First-principles data

Within HSE06 fit to orders, Ba3Mn2O8 in R-3m (transition: Néel) is found to have a MFA antiferromagnetic ordering temperature T_N by total-energy mapping with the HSE06 hybrid functional of 5 K and a θCW (HSE06, fit to magnetic configurations) of -10 K.
Fe₂O(PO₄) in C2/c (transition: Néel) was studied in HSE06 fit to orders, where its MFA antiferromagnetic ordering temperature T_N by total-energy mapping with the HSE06 hybrid functional equals 631 K, its θCW (HSE06, fit to magnetic configurations) equals 195 K, its magnon bandwidth from HSE06 energy mapping equals 140 meV and its HSE06 magnon velocity vm by the energy-mapping method equals 11.3 km/s.
the barium silver vanadium fluoride Ba₂Ag₂VF₁₂ in P1̄ (transition: Néel) was studied in HSE06 fit to orders, where its MFA antiferromagnetic ordering temperature T_N by total-energy mapping with the HSE06 hybrid functional equals 57 K, its θCW (HSE06, fit to magnetic configurations) equals -56 K, its magnon bandwidth from HSE06 energy mapping equals 23 meV and its HSE06 magnon velocity vm by the energy-mapping method equals 2.8 km/s.